DFT results

DFT-r2SCAN gives GaTa(PO4)2(SO4) (Cc) a nearest neighbours (S–O) of 1.44 Å, a nearest neighbours (P–O) of 1.48 Å, a nearest neighbours (Ta–O) of 1.89 Å and a nearest neighbours (Ga–O) of 1.90 Å.
DFT-r2SCAN gives orthorhombic potassium strontium orthophosphate (Pnma) an electron mass (along b) of 0.46 m_e, an electron mass (along c) of 0.49 m_e and an electron mass (along a) of 0.50 m_e.